1. a-Si33Te49Se18: r²SCAN+rVV10 (remark: a learned potential made the glass) mass per unit volume 4.060 g cm⁻³, Young's modulus 14.8 GPa, average coordination number 2.69, mean nearest-neighbour bond distance 2.477 angstrom, E_form -0.0895 eV atom⁻¹
2. a-As21S79: r2SCAN meta-GGA (remark: a learned potential made the glass) static relative permittivity 5.96